First-principles data

(ethylcyclopentadienyl)(pyrrolyl)ruthenium adsorbed on amorphous Ta2O5 surface with an OH density of 4.7 nm⁻² (1.27 nm² supercell) was studied in r²SCAN+rVV10 (remark: one patch of a glass that a learned potential made; the slab has a lower form), where its nearest-neighbor distance from the molecule's N to surface Ta equals 2.36 angstrom and its net Bader charge of the adsorbed molecule equals 0.11 e.